HLE17 predicts that K<sub>2</sub>TlPO<sub>4</sub> (Imm2, orthorhombic) (+1.5% (001) biaxial strain) (remark: doubtful) has a hole effective mass m<sub>h</sub>* harmonically averaged over directions of 1.942 m_e.
r2SCAN predicts that NaTlBr<sub>2</sub>Cl<sub>2</sub> (Cm, monoclinic) (remark: doubtful) has a hole effective mass m<sub>h</sub>* harmonically averaged over directions of 1.602 m_e.
PBEsol predicts that ScGaF<sub>6</sub> (R-3, rhombohedral) (remark: doubtful: two programs disagree under PBEsol) has a hole effective mass m<sub>h</sub>* harmonically averaged over directions of 5.263 m_e.
PBEsol gives MgCdZn<sub>4</sub>Se<sub>6</sub> (P3m1, trigonal) (-0.75% axial strain in the [1-100] direction) a hole effective mass m<sub>h</sub>* harmonically averaged over directions of 0.356 m_e, a ΔE vs. the undeformed cell of 0.314 meV atom⁻¹ and a stress along the uniaxial loading direction (positive for tension) of -0.474 GPa.
r2SCAN gives MgCd<sub>5</sub>S<sub>6</sub> (C222, orthorhombic) a hole effective mass m<sub>h</sub>* harmonically averaged over directions of 0.425 m_e.
PBEsol gives monoclinic zinc tungstate (-1% (010) biaxial strain) (remark: doubtful) a hole effective mass m<sub>h</sub>* harmonically averaged over directions of 1.026 m_e.
rVV10 gives C10H4Cl2N2S (P-1) (remark: doubtful) a hole effective mass m<sub>h</sub>* harmonically averaged over directions of 1.566 m_e.
rVV10 predicts that C<sub>2</sub>H<sub>5</sub>O<sub>3</sub>Re (P2<sub>1</sub>/c, monoclinic) has a hole effective mass m<sub>h</sub>* harmonically averaged over directions of 5.286 m_e.
r2SCAN gives Cs<sub>2</sub>Rb<sub>2</sub>KCuSb<sub>2</sub> (R-3m, rhombohedral) (+2% biaxial strain in (10-10), no Poisson relaxation) (remark: doubtful) a hole effective mass m<sub>h</sub>* harmonically averaged over directions of 1.784 m_e.
HLE16 gives CdHg<sub>7</sub>S<sub>5</sub>Se<sub>3</sub> (P3m1, trigonal) a hole effective mass m<sub>h</sub>* harmonically averaged over directions of 0.199 m_e.
r2SCAN+D3(BJ)-ATM predicts that Al<sub>5</sub>GaN<sub>5</sub>As (P1, triclinic) has a hole effective mass m<sub>h</sub>* harmonically averaged over directions of 0.756 m_e.
r2SCAN predicts that C<sub>18</sub>H<sub>16</sub>N<sub>2</sub>O<sub>4</sub> (P-1, triclinic) (-3% (100) biaxial strain) (remark: doubtful) has a hole effective mass m<sub>h</sub>* harmonically averaged over directions of 4.848 m_e.
HSE06+D3(BJ) gives C<sub>6</sub>H<sub>2</sub>F<sub>4</sub>O<sub>2</sub> (P2<sub>1</sub>/c, monoclinic) (+1% (010) biaxial strain) (remark: doubtful) a hole effective mass m<sub>h</sub>* harmonically averaged over directions of 3.212 m_e.
PBEsol predicts that HgMg<sub>2</sub>Zn<sub>2</sub>SeTe<sub>4</sub> (Cm, monoclinic) (-1% (010) biaxial strain) has a hole effective mass m<sub>h</sub>* harmonically averaged over directions of 0.183 m_e, a ΔE vs. the undeformed cell of 1.487 meV atom⁻¹ and an average in-plane stress (tensile positive) of -0.757 GPa.
r2SCAN+rVV10 gives RuO4 (C2/c) (+1% biaxial strain in the (001) plane) (remark: doubtful) a hole effective mass m<sub>h</sub>* harmonically averaged over directions of 2.420 m_e.
r2SCAN gives Mg<sub>3</sub>Cd<sub>2</sub>Zn<sub>3</sub>S<sub>8</sub> (Cm, monoclinic) (12 GPa) a hole effective mass m<sub>h</sub>* harmonically averaged over directions of 0.618 m_e.
TPSS predicts that Cd<sub>5</sub>ZnS<sub>3</sub>Se<sub>3</sub> (P3m1, trigonal) (-0.75% (10-10) biaxial strain) has a hole effective mass m<sub>h</sub>* harmonically averaged over directions of 0.298 m_e.
r2SCAN+rVV10 predicts that C<sub>5</sub>FeSe<sub>5</sub> (C2/c, monoclinic) (-1% (100) biaxial strain) has a hole effective mass m<sub>h</sub>* harmonically averaged over directions of 1.175 m_e.
r2SCAN+D4 gives In2Si2O7 (P21/m) (remark: doubtful) a hole effective mass m<sub>h</sub>* harmonically averaged over directions of 3.710 m_e.
TASK gives GaBN<sub>2</sub> (R3m, rhombohedral) a hole effective mass m<sub>h</sub>* harmonically averaged over directions of 0.562 m_e.
revTPSS predicts that bismuth sulfide (Pccn, orthorhombic) (+2.4% (001) biaxial strain) (remark: doubtful) has a hole effective mass m<sub>h</sub>* harmonically averaged over directions of 1.093 m_e.
AK13 gives SrInCuS2Se (Cmcm) a hole effective mass m<sub>h</sub>* harmonically averaged over directions of 1.603 m_e.
PBEsol+D3 gives Na<sub>4</sub>AuI<sub>2</sub>Cl (P-1, triclinic) a hole effective mass m<sub>h</sub>* harmonically averaged over directions of 0.916 m_e.
PBEsol predicts that LiGeBiSe<sub>3</sub> (P3m1, trigonal) has a hole effective mass m<sub>h</sub>* harmonically averaged over directions of 0.429 m_e, a G<sub>H</sub> of 25.85 GPa, a polycrystalline Young's modulus (Hill) of 65.04 GPa, a C<sub>11</sub> of 90.03 GPa and a C<sub>12</sub> of 27.84 GPa.